Simulation summary

orthorhombic BaMgHgF6 in #74 | r2SCAN | electron effective mass 0.69 m_e
monoclinic Sn4TeS3 in #6 | r2SCAN+rVV10 | electron effective mass 0.49 m_e
orthorhombic AgVSe2 in #57 | r2SCAN | electron effective mass 0.99 m_e
monoclinic CoGa2GeO6 in #15 | r2SCAN+U | electron effective mass 0.30 m_e
rhombohedral CsAuAl2Br8 in #148 | r2SCAN+rVV10 | electron effective mass 0.56 m_e
Tl2Cu3(SeO3)6 in P-1 | r2SCAN | electron effective mass 6.40 m_e
BaSrYWO6 in P2 | r2SCAN+U | electron effective mass 0.88 m_e
trigonal Li2ZnSe2 in #156 | r2SCAN+rVV10 | electron effective mass 0.18 m_e